Simulation summary

When the band of the umbrella of CH3 bonded to C (mixed with the wag of CH2 bonded to C and O; 2 modes per cell) at the reacting site after the step O-H* + SiMe3(OEt) → O-SiMe2(OEt)* + CH4 on amorphous SiO2 with 4.1 OH per nm² (1.5 nm² cell) is calculated with PBEsol (remark: such values missed their lab check in r2SCAN+rVV10; one small patch, and a learned potential made the glass; the product may have lower forms), the mean harmonic wavenumber weighted by IR intensity is 1347 1/cm. We ran DD-PBE0 on HSE06 geometries on the complex formed by a Sc dopant on a Hf site and a Sc dopant on a Hf site in ordered Hf0.5Zr0.5O2 [Pc] (polar orthorhombic phase, Hf and Zr in alternate (001) planes, charge -1, spin 1/2, about C1 symmetry, nucleus: Hf with 7 O at 2.03 to 2.28 Å, 4.67 Å from the atom with the most spin) (remark: this charge is never the stable one; the isotropic part lacks core polarization) and found that its isotropic hyperfine coupling constant of ¹⁷⁷Hf is 4.82 MHz and its ¹⁷⁷Hf anisotropic hyperfine parameter b (A∥ = a + 2b) is 1.16 MHz. When an O atom (bonded to 1 In, 1 Ga and 2 Zn; 2.75 Å from the defect) at an O vacancy holding one H (charge -1; as H on metal; the missing O was bonded to 1 In, 1 Ga and 2 Zn; nearest metals Zn at 1.5 Å, Ga at 1.7 Å, Zn at 2.0 Å, In at 2.6 Å and Ga at 3.5 Å) in a-InGaZnO (In:Ga:Zn = 1:3:6) is calculated with r2SCAN (remark: such values missed their lab check; a learned potential made the glass; metals trap two of the electrons, and in HSE06 such forms are almost never as stable as charge +1), the electric quadrupole coupling constant C_Q of the O-17 nucleus is -2.26 MHz and the quadrupolar asymmetry is 0.49. When an added C atom (bonded to 3 H at 1.08 to 1.09 Å and 1 Si at 1.86 Å; 0.7 Å into the amorphous SiO2 from the interface) at a Si dangling bond (backed by three Si, a model of the Pb1 centre) with added CH3 (charge 0; 0.5 Å into the amorphous SiO2 from the interface) in a stack of SiO2 layer on the (001) surface of silicon is calculated with HSE06 ΔSCF (remark: atoms' shifts narrowly missed their lab check; one small model of the interface), the C 1s peak position in binding energy (zero at the Si VBM, one-point experimental calibration) is 283.06 eV.